When CoNiZn2 in I4/mmm is calculated with SOGGA, the density of states within about 0.4 eV of the Fermi energy is 0.878 states/eV per atom. We ran HSE06 on TiNi4 in I4/m and found that its density of states within about 0.4 eV of the Fermi energy is 0.703 states/eV per atom. We ran LDA on MnCu in P4/mmm (on the lattice of MnPd) and found that its density of states within about 0.4 eV of the Fermi energy is 0.786 states/eV per atom and its maximum site-projected spin moment is 3.347 μB. We ran r2SCAN on AuLi in Pmma and found that its density of states within about 0.4 eV of the Fermi energy is 0.229 states/eV per atom and its highest zone-center phonon frequency of the computed cell is 343.1 cm^-1. When ordered LiNi2As0.5P1.5 in Amm2 is calculated with r2SCAN, the density of states within about 0.4 eV of the Fermi energy is 0.510 states/eV per atom, the G_Hill is 37.59 GPa, the Hill-averaged Young's modulus is 102.1 GPa, the highest zone-center phonon frequency of the computed cell is 457.7 cm^-1, the formation energy referenced to the I4/mmm phases of LiNi2P2 and LiNi2As2 is 8.775 meV per atom and the ν (Hill average) is 0.358. When La3Y3Bi3Te2Se in Cm is calculated with r2SCAN+D3(BJ)-ATM, the density of states within about 0.4 eV of the Fermi energy is 0.461 states/eV per atom and the formation energy referenced to the R3m phases of LaYBiTe and LaYBiSe is 7.388 meV per atom. We ran HSE06 on La6Te4SO in C2/m and found that its density of states within about 0.4 eV of the Fermi energy is 0.448 states/eV per atom. We ran optB88-vdW on La3SbBiAs in C2/c (pressure: 2 GPa) and found that its density of states within about 0.4 eV of the Fermi energy is 0.195 states/eV per atom. When ScNi6P4 in P-6m2 is calculated with r2SCAN-L, the density of states within about 0.4 eV of the Fermi energy is 0.541 states/eV per atom. When paramontroseite vanadium(IV) oxide (shear strain of +3.6% between the [001] and [100] directions) is calculated with BEEF-vdW, the density of states within about 0.4 eV of the Fermi energy is 0.534 states/eV per atom, the spin polarization ratio near the Fermi energy is 96.90 %, the maximum site-projected spin moment is 1.073 μB, the elastic strain energy is 2.027 meV per atom and the shear stress τ is 1.623 GPa. We ran PBEsol+SOC on V2Cu3Pd3 in C222 (remark: not the ground state) and found that its density of states within about 0.4 eV of the Fermi energy is 0.951 states/eV per atom, its maximum site-projected spin moment is 0.887 μB and its largest magnitude of the atomic orbital moment μL is 0.008 μB. When Ag2CuAuSb2 in P-4m2 is calculated with PBEsol, the density of states within about 0.4 eV of the Fermi energy is 0.292 states/eV per atom, the highest zone-center phonon frequency of the computed cell is 162.0 cm^-1 and the formation energy referenced to the P4/nmm phases of AgCuSb and AgAuSb is 8.249 meV per atom. We ran r2SCAN on In3N2P in P3m1 and found that its density of states within about 0.4 eV of the Fermi energy is 0.064 states/eV per atom. When CaMgPtGaO6 in R3 is calculated with r2SCAN-L, the density of states within about 0.4 eV of the Fermi energy is 0.492 states/eV per atom and the formation energy referenced to the R3 phases of Mg2PtGaO6 and Ca2PtGaO6 is 44.17 meV per atom. We ran r2SCAN on Sc9Hf2Zr in Immm (-2.25% strain along [010], no Poisson relaxation) and found that its density of states within about 0.4 eV of the Fermi energy is 1.460 states/eV per atom, its elastic strain energy is 2.632 meV per atom and its uniaxial tensile stress (negative in compression) is -1.833 GPa. We ran PBEsol on ordered In0.5Ga0.5VAs2 in Amm2 and found that its density of states within about 0.4 eV of the Fermi energy is 0.583 states/eV per atom, its spin polarization ratio near the Fermi energy is 75.96 %, its G_Hill is 13.29 GPa, its Hill-averaged Young's modulus is 37.20 GPa, its highest zone-center phonon frequency of the computed cell is 307.2 cm^-1 and its maximum site-projected spin moment is 1.740 μB. When PdNi2Zn3 in P4/mmm is calculated with r2SCAN, the density of states within about 0.4 eV of the Fermi energy is 0.350 states/eV per atom. We ran PBEsol on In3TiAl2Sb6 in Pmm2 and found that its density of states within about 0.4 eV of the Fermi energy is 0.329 states/eV per atom, its spin polarization ratio near the Fermi energy is 66.41 % and its maximum site-projected spin moment is 0.797 μB. We ran HSEsol+SOC on Nb2VBi in P4/mmm and found that its density of states within about 0.4 eV of the Fermi energy is 0.463 states/eV per atom. We ran PBEsol+SOC on copper metastannate in Pnma and found that its density of states within about 0.4 eV of the Fermi energy is 0.530 states/eV per atom, its maximum site-projected spin moment is 0.591 μB and its largest magnitude of the atomic orbital moment μL is 0.097 μB. When ReSn4 in Fmmm (on the lattice of MnSn4) is calculated with HSE12s, the density of states within about 0.4 eV of the Fermi energy is 0.322 states/eV per atom. We ran LDA on Sn3TeSe8 in R-3m (shear strain of +2.25% between the [11-20] and [0001] directions) and found that its density of states within about 0.4 eV of the Fermi energy is 0.203 states/eV per atom. When ordered LaZn0.5Hg0.5HfAs3 in Pm is calculated with TM, the density of states within about 0.4 eV of the Fermi energy is 0.154 states/eV per atom. When magnetite (triiron tetraoxide) (pressure: 10 GPa) is calculated with AM05, the density of states within about 0.4 eV of the Fermi energy is 1.259 states/eV per atom and the spin polarization ratio near the Fermi energy is -16.18 %. We ran vdW-DF-C09 on L12 TiPt3 in Pm-3m and found that its density of states within about 0.4 eV of the Fermi energy is 0.707 states/eV per atom. We ran PBEsol on ordered Sr0.5Ca0.5AuAg in C2/m and found that its density of states within about 0.4 eV of the Fermi energy is 0.345 states/eV per atom and its highest zone-center phonon frequency of the computed cell is 193.3 cm^-1. When MnReRh4Al6 in I4/mmm is calculated with LDA, the density of states within about 0.4 eV of the Fermi energy is 0.432 states/eV per atom, the spin polarization ratio near the Fermi energy is -30.16 % and the maximum site-projected spin moment is 2.447 μB. When Sc2NiAl8 in P4/mmm is calculated with optPBE-vdW, the density of states within about 0.4 eV of the Fermi energy is 0.326 states/eV per atom. When WMo2Co2 in I4mm is calculated with AM05, the density of states within about 0.4 eV of the Fermi energy is 1.078 states/eV per atom, the spin polarization ratio near the Fermi energy is -40.54 % and the maximum site-projected spin moment is 0.958 μB. We ran PBEsol on Mo2Au in Fmmm and found that its density of states within about 0.4 eV of the Fermi energy is 0.745 states/eV per atom and its highest zone-center phonon frequency of the computed cell is 236.1 cm^-1. When La3ZnN in P4/mmm is calculated with HSE03, the density of states within about 0.4 eV of the Fermi energy is 0.751 states/eV per atom. We ran r2SCAN+D3(BJ) on WTiSe3Te in P3m1 (-1.5% biaxial strain parallel to (0001)) and found that its density of states within about 0.4 eV of the Fermi energy is 0.380 states/eV per atom, its elastic strain energy is 5.605 meV per atom and its mean biaxial stress (tension positive) is -2.700 GPa.